Th2FeS5 in C2/c, spins alternating (001) planes by HSE => calculated lowest direct bandgap 2.484 eV, largest local spin magnetic moment μ_spin 3.482 μB
Hg₂Zn₂Se₃Te in Pm, -1.2% axial strain in the [100] direction by GGA-PBEsol => first-shell Te bond distance (max.) 2.748 Å, ⟨ε⊥⟩ 0.394 %
TaBiBa₂O₆ in Pmm2, (100)-plane biaxial strain: +4.5%, cell clamped out of plane by PET-OMAD-S (machine-learned potential) => E(ε) − E(0) 25.53 meV atom⁻¹, avg. in-plane stress (+ = tension) 4.730 GPa
Bi2O2Se in R3m by HSE06@PBE => calculated VBM–CBM gap 1.73 eV
KCsBrI in P4mm by GGA-PBEsol => E_f -1.74 eV/atom
Nb2Cr2CN in P4mm by DFT-LDA => mean density of states in a window of roughly ±0.2 eV centred on EF 0.424 states/eV per atom
BST50 (BaSrTi₂O₆) in Pmm2, +2.4% axial strain in the [001] direction by r²SCAN => calculated VBM–CBM gap 2.55 eV; vs experiment: Ba0.5Sr0.5TiO3 (alloy, Pm-3m): optical gap 3.05 eV (film, spin-coated at 5500 rpm on Si(100), annealed 850 C, reflectance Tauc plot)
VSeO₅ in Pnma, in the SnSeO₅ lattice by HSEsol => magnetization M 0.14 μ_B/atom
yttrium orthoaluminate (YAlO₃) in R32 by WC (remark: doubtful) => harmonic mean of the directional hole effective masses 1.679 mₑ
Hg3STe2 in P-3m1 by MACE-MPA-0 (machine-learned potential) (remark: without LO-TO splitting) => highest optical phonon frequency at Γ 142 cm-1
PbCdPt in P-43m by SCAN => mean density of states in a window of roughly ±0.4 eV centred on EF 0.429 states/eV per atom
In₃PAsSb in Cm, under biaxial strain of +0.75% in the (001) plane by GGA-PBE => volume per atom 30.9 Å3/atom